crystal & space group & case & theory & remark & result \\
\hline
HfCp2(NH)Cl2 adsorbed on Hf/N-terminated HfN(100) & - & - & optB88-vdW//rev-vdW-DF2 & the same calculation in rev-vdW-DF2 missed its lab check & formation energy (against Hf(s), CH4(g), HCl(g), NH3(g) and H2(g)) 2.79 eV \\
Si(CH3)3 on η2-CuAl(001), Al/Cu termination, axes chosen so that b < c < a & - & - & optB88-vdW//rev-vdW-DF2 & the same calculation in rev-vdW-DF2 missed its lab check & formation energy (against CH4(g), SiH4(g) and H2(g)) 0.04 eV \\
gallium substituting for hafnium near the interface of amorphous HfO2 on amorphous InGaZn4O7 & - & 6.0 Å into the amorphous HfO2 from interface 2, at a site bonded to 6 O, Fermi level at the VBM of amorphous InGaZn4O7, against α-Ga and hcp Hf & HISS & one site in one model; a hybrid's energy for a metal is a doubtful reference; not checked against measurements & formation energy (charge +2) 4.28 eV; formation energy (charge +1) 4.74 eV; formation energy (charge -1) 9.26 eV \\
incoming H atom adsorbed on Mo(321) with 7.2 Br per nm² already on the surface & - & cell cross-section 1.11 nm^2 & optB88-vdW//rev-vdW-DF2 & the same calculation in rev-vdW-DF2 missed its lab check on clean surfaces & formation energy (against H2(g)) -0.71 eV; change in adsorption energy from the clean surface (positive if weaker) 0.04 eV \\
O_i point defect near the interface of a-HfO2 on a-InGa3Zn2O8 & - & 0.7 Å into a-HfO2 from interface 1, q = +2: 1 O neighbors, q = -2: 2 Hf + 2 Zn neighbors, EF = E_VBM(a-InGa3Zn2O8), O2 molecule reference & r2SCAN & one site in one model; includes a wider rearrangement of the stack; not checked against measurements & formation energy (charge -1) 1.95 eV; formation energy (charge -2) 2.73 eV \\
adsorbed CCCHO on Ir(100) & - & - & RPBE//rev-vdW-DF2 & the same calculation in rev-vdW-DF2 missed its lab check & formation energy (against CH4(g), H2O(g) and H2(g)) 5.05 eV \\
interstitial O near the interface of SiO2 on Si0.5Ge0.5(001) strained to Si & - & 2.4 Å into the amorphous SiO2 from interface 1, bonded to 2 Si at charge 0, bonded to 2 Si at charge -2, Fermi level at the VBM of Si0.5Ge0.5, against O2 molecules & HSE06 & one site in one model; the defect moves or rebonds away from this site; not checked against measurements & formation energy (charge 0) 1.31 eV \\
cyclo[CCH2CH2CHCHCH2CHCH] surface species on rhodium (100) & - & - & rev-vdW-DF2 & this method missed its lab check & formation energy (against CH4(g) and H2(g)) 5.91 eV \\
V_Ga near the interface of SiO2 on the polar faces of Al0.25Ga0.75N & - & 5.8 Å into the Al0.25Ga0.75N from interface 1, the metal face, (0001), of Al0.25Ga0.75N against SiO2, at a site bonded to 4 N, Fermi level at the VBM of Al0.25Ga0.75N, against α-Ga & HSE06 & one site in one model; a broken-symmetry spin state; a hybrid's energy for a metal is a doubtful reference; not checked against measurements & formation energy (charge +1) 6.88 eV \\
O_i point defect near the interface of a-Al2O3 on a-SiO2 & - & 2.6 Å into the amorphous Al2O3 from interface 1, bonded to 1 Al + 1 Si at charge +1, bonded to 1 Al + 1 Si at charge -2, Fermi level at the VBM of amorphous Al2O3, against O2 molecules & HISS & one site in one model; includes a wider rearrangement of the stack; the defect moves or rebonds away from this site; not converged with the cell's size; an unsure charge correction; its depth differs with its charge; not checked against measurements & formation energy (charge -2) 4.90 eV \\
Al(CH2CHCH2)I adsorbed on Al-terminated NiAl(100) & - & - & RPBE//rev-vdW-DF2 & the same calculation in rev-vdW-DF2 missed its lab check & formation energy (against Al(s), CH4(g), HI(g) and H2(g)) 1.19 eV \\
AlH(CH3) on Al/Ir-terminated IrAl(110) with 15.6 preadsorbed Ir atoms per nm² & - & cell cross-section 1.02 nm^2 & RPBE//rev-vdW-DF2 & the same calculation in rev-vdW-DF2 missed its lab check on clean surfaces; a bond is so stretched that an adsorbate may be little more than its pieces; an adsorbed state may be short-lived & formation energy (against Al(s) and CH4(g)) -1.81 eV; change in adsorption energy from the clean surface (positive if weaker) -0.37 eV \\
N on O's site near the interface of amorphous SiO2 on amorphous InGaZnO4 & - & 0.8 Å into the amorphous InGaZnO4 from interface 1, at a site bonded to 1 Ga + 1 In + 1 Si, Fermi level at the VBM of amorphous InGaZnO4, against N2 molecules and O2 molecules & r2SCAN & one site in one model; not checked against measurements & formation energy (charge 0) 4.52 eV; formation energy (charge -1) 5.90 eV \\
TaCl(ads) on TaSi2(10-12) with Si termination and a precoverage of 15.7 Si/nm² & - & cell cross-section 1.53 nm^2 & optB88-vdW//rev-vdW-DF2 & the same calculation in rev-vdW-DF2 missed its lab check on clean surfaces; an adsorbed state may be short-lived; the layer has a lower arrangement that the search missed; the layer is metastable & formation energy (against Ta(s), HCl(g) and H2(g)) -2.36 eV \\
C-site vacancy in the interface region of SiO2 on a 4H-SiC(1-100) substrate & - & 1.2 Å into the 4H-SiC from interface 2, at a site bonded to 4 Si, Fermi level at the VBM of 4H-SiC, against graphite & r2SCAN & one site in one model; not checked against measurements & formation energy (charge +1) 3.39 eV; formation energy (charge 0) 4.44 eV; formation energy (charge -1) 6.76 eV \\
interstitial hydrogen near the interface between SiO2 and Ge(001) & - & interface 2, 4.2 Å into the Ge, coordinated by 2 Ge in charge state +1 and 1 Ge in charge state -1, Fermi level at the valence-band maximum of Ge, relative to the H2 molecule & r2SCAN & one site in one model; its depth differs with its charge; not checked against measurements & formation energy (charge +1) 1.15 eV; formation energy (charge -1) 1.51 eV \\
AlCl4 on the Al/Ru-terminated (110) surface of RuAl & - & - & RPBE//rev-vdW-DF2 & the same calculation in rev-vdW-DF2 missed its lab check; some starts fell apart, so it may be short-lived & formation energy (against Al(s), HCl(g) and H2(g)) -4.63 eV \\
nitrogen vacancy (V_N) close to the interface between amorphous Al2O3 and amorphous Si3N4 & - & depth 4.1 Å from interface 2 into amorphous Si3N4, site bonded to 2 Si, EF at VBM(a-Si3N4), relative to gas-phase N2 molecules & HSE06 & one site in one model; its rebonding leaves an atom further out short of a bond; not checked against measurements & formation energy (charge +2) -0.36 eV \\
one H atom captured in an O vacancy in a-InSnZnO_x (In:Sn:Zn = 4:1:1) & - & mean over sites, Fermi level at the conduction band minimum, against ½O2 and ½H2 & HSE06 (relaxed in HSE06) & a learned potential made the glass; not checked against measurements; some of its traps are shallow in r2SCAN, and may ionise in a larger cell; at some sites another trap is over 1 eV lower & formation energy (charge -1) 4.66 eV \\
O-vacancy defect near the interface between SiO2 and Si(111) & - & 3.3 Å into a-SiO2 from interface 1, 2 Si neighbors (EF = E_VBM of Si, μ set by O2 molecules) & r2SCAN & one site in one model; not checked against measurements & formation energy (charge 0) 5.06 eV \\
NbSi2 (niobium disilicide) & P6_222 & V_Nb^0 & PBEsol on r²SCAN geometries & not checked against measurements & formation energy (against bulk Nb) 3.84 eV \\
SiBrN(CH3)2* on Si-terminated Mo5Si3(110) & - & - & optB88-vdW//rev-vdW-DF2 & the same calculation in rev-vdW-DF2 missed its lab check & formation energy (against CH4(g), NH3(g), SiH4(g), HBr(g) and H2(g)) -0.69 eV \\
interstitial O near the interface of Al2O3 on cation-terminated In0.5Ga0.5As(001) & - & 0.7 Å into the In0.5Ga0.5As from interface 2, the lower cation-terminated (001) face of In0.5Ga0.5As against Al2O3, bonded to 1 Al + 1 Ga + 1 In at charge 0, bonded to 1 Al + 1 Ga at charge -2, Fermi level at the VBM of In0.5Ga0.5As, against O2 molecules & HSE06 & one site in one model; the defect moves or rebonds away from this site; not converged with the cell's size; not checked against measurements & formation energy (charge -2) 0.25 eV \\
interstitial O in amorphous Ga-Zn-O with an Ga/Zn atomic ratio of 2/1 & - & at a site where it rests at charge 0 as a peroxide ion, with O bonded to Ga at 1.90 Å, and O bonded to Zn at 2.05 Å, Zn at 2.08 Å, Ga at 2.19 Å, Fermi level at the conduction band minimum, against ½O2 & r2SCAN & a learned potential made the glass; not checked against measurements, and a related check on crystals missed; one site in one model & formation energy (charge 0) 0.63 eV \\
Ta(CH3)Cl2 adsorbed on N-terminated ε-TaN(10-11) & - & - & RPBE//rev-vdW-DF2 & the same calculation in rev-vdW-DF2 missed its lab check & formation energy (against Ta(s), CH4(g), HCl(g) and H2(g)) -2.52 eV \\
RhAl (rhodium aluminide) & Pm-3m & V_Rh^0 & r2SCAN & not checked against measurements & formation energy (against bulk Rh) 1.98 eV \\
CH3C(CH3)NCH–NiSi(010) adsorption system (nickel/silicon surface termination, Miller indices in the b < a < c setting) & - & - & optB88-vdW//rev-vdW-DF2 & the same calculation in rev-vdW-DF2 missed its lab check & formation energy (against CH4(g), NH3(g) and H2(g)) 2.82 eV \\
Si(CH3)2(N(C(CH3)(NCH(CH3)2))(CH(CH3)2)) adsorbed on Co(0001) & - & - & rev-vdW-DF2 & this method missed its lab check & formation energy (against CH4(g), NH3(g), SiH4(g) and H2(g)) 5.12 eV \\
oxygen interstitial (O_i) in amorphous In2O3 & - & site where it relaxes to a peroxide ion at charge 0, O bonded to In (2.17, 2.46, 2.46 Å) and its partner O to In (2.12, 2.22 Å), EF at the conduction band bottom, against ½O2 & r2SCAN & a learned potential made the glass; not checked against measurements, and a related check on crystals missed; a single hole may be bound too weakly; one site in one model; may include the glass's own relaxation & formation energy (charge -1) 0.19 eV \\
interstitial H near the interface of HfO2/SiO2 on Si0.75Ge0.25(001) strained to Si & - & 0.6 Å into the Si0.75Ge0.25 from interface 1, the upper (001) face of Si0.75Ge0.25 against SiO2, bonded to 2 Si at charge +1, bonded to 1 Si at charge -1, Fermi level at the VBM of Si0.75Ge0.25, against H2 molecules & HISS & one site in one model; its rebonding leaves an atom further out short of a bond; not checked against measurements & formation energy (charge -1) 1.93 eV \\
F on O's site in amorphous InGaZnO4 (cooled at 270 K/ps) & - & mean over sites, Fermi level at the conduction band minimum, against ½F2 and ½O2 & DD-PBE0 & a learned potential made the glass; not checked against measurements; some of its traps are shallow in r2SCAN, and may ionise in a larger cell & formation energy (charge -1) 0.02 eV \\
SiFCH3 on the Co/Si-terminated (110) surface of CoSi2 & - & - & optB88-vdW//rev-vdW-DF2 & the same calculation in rev-vdW-DF2 missed its lab check & formation energy (against CH4(g), SiH4(g), HF(g) and H2(g)) -1.70 eV \\